Within RPBE, orthorhombic CaAg$_2$ (#74) (remark: not checked against measurements) is found to have an electron-phonon coupling constant λ of 0.200, an a-axis transport EPC constant of 0.169, a transport electron-phonon coupling constant λ$_{tr}$ along b of 0.201, a transport electron-phonon coupling constant λ$_{tr}$ along c of 0.177 and a logarithmic average phonon frequency ω$_{log}$ of 8.32 meV.